Calculated properties

InGa₂P₃ in I-4m2, no. 119, biaxially strained by +2.4% in the (001) plane | GFN1-xTB (tight binding) | lowest optical phonon at the zone centre (negative if imaginary) 69.48 cm⁻¹
SnZrCl6 in R-3 | PET-MAD-S 1.6 (machine-learned potential) | lowest optical phonon at the zone centre (negative if imaginary) 40.37 cm⁻¹